First-principles data

We ran DFT-PBEsol on WCr<sub>2</sub> (001) in #139 (8.8 Å thick film) and found that its E<sub>vac</sub> − E<sub>F</sub> is 3.96 eV.

When the (010) surface of Y3Ir in Pnma (9.2 Å film) is calculated with hybrid DFT (HSE06), the E<sub>vac</sub> − E<sub>F</sub> is 2.84 eV.

We ran hybrid DFT (HSE06) on the (110) surface of TiTaMoRh in F-43m (11.1 Å film) and found that its E<sub>vac</sub> − E<sub>F</sub> is 4.61 eV.

When the (11-20) surface of AlB2-type BaGa2 in P6/mmm (17.5 Å film) is calculated with hybrid DFT (HSE06), the E<sub>vac</sub> − E<sub>F</sub> is 3.13 eV.

We ran DFT (r2SCAN) on U<sub>2</sub>Cu<sub>4</sub>As<sub>5</sub> (101) in #139 (3.9 Å thick film) (remark: doubtful) and found that its E<sub>vac</sub> − E<sub>F</sub> is 5.08 eV.

When TaGa<sub>2</sub>Al (100) in #139 (15.2 Å thick film) is calculated with MS-B86bl, the E<sub>vac</sub> − E<sub>F</sub> is 4.16 eV.

When a (001) film of CrAl2 (about 12 Å thick, with Ga for the outermost Al) is calculated with HSEsol (remark: doubtful), the E<sub>vac</sub> − E<sub>F</sub> is 4.64 eV.

We ran DFT (r2SCAN) on the (100) surface of MnPd2Ga in I4/mmm (5.9 Å film) and found that its E<sub>vac</sub> − E<sub>F</sub> is 4.28 eV.

We ran DFT (r2SCAN) on titanium monosulfide (11-20) in #194 (4.8 Å thick film) and found that its E<sub>vac</sub> − E<sub>F</sub> is 3.72 eV.

When the (010) surface of BaAg5Zn2 in Immm (3.8 Å film) is calculated with DFT (r2SCAN), the E<sub>vac</sub> − E<sub>F</sub> is 3.88 eV.

We ran optPBE-vdW on BaIn<sub>2</sub>Ir<sub>4</sub>Sn<sub>4</sub> (001) in #121 (9.6 Å thick film) and found that its E<sub>vac</sub> − E<sub>F</sub> is 4.47 eV.

When VNbO<sub>4</sub> (010) in #35 (10.0 Å thick film) is calculated with BEEF-vdW, the E<sub>vac</sub> − E<sub>F</sub> is 5.14 eV.